{"compound": "GaN (gallium nitride)", "system": "vacant N site, charge +2, spin 1/2, about C3v symmetry, nucleus: Ga with 3 N at 1.89 to 1.90 Å, with the most spin, mean of 3 alike", "method": "r2SCAN on HSE06 geometries", "remark": "this charge is never the stable one", "e²qQ/h for ⁶⁹Ga [MHz]": 80.8, "N↑ − N↓ in the atom's Voronoi cell [electrons]": 0.154}
{"compound": "InGaZnO4 (IGZO)", "space_group": "P2/m, no. 10", "system": "complex formed by W on the In site and a vacant Zn site, Ga and Zn ordered in rows, charge +2, spin 1/2, on the In site with 6 O at a mean 2.19 Å, about C1 symmetry, nucleus: Ga with 5 O at 1.87 to 2.18 Å, 1.87 Å from the atom with the most spin", "method": "HSE06", "remark": "not fully relaxed", "e²qQ/h for ⁶⁹Ga [MHz]": -12.0, "ηQ": 0.52, "N↑ − N↓ in the atom's Voronoi cell [electrons]": -0.011, "PAW-sphere s spin population of the atom [electrons]": -0.006, "p-orbital spin population in the atom's PAW sphere [electrons]": -0.011, "d-orbital spin population in the atom's PAW sphere [electrons]": 0.001}
{"compound": "β-Ga2O3", "space_group": "C2/m", "system": "C on O's site next to a vacancy of O, charge +1, spin 1/2, on the O site with 3 Ga at a mean 1.91 Å and the O site with 4 Ga at a mean 2.01 Å, about Cs symmetry, nucleus: Ga with 4 O at 1.88 to 2.17 Å and 1 C at 1.91 Å, 1.91 Å from the atom with the most spin, mean of 2 alike", "method": "PBEsol on HSE06 geometries", "remark": "this charge is never the stable one", "e²qQ/h for ⁶⁹Ga [MHz]": -55.2, "N↑ − N↓ in the atom's Voronoi cell [electrons]": 0.002}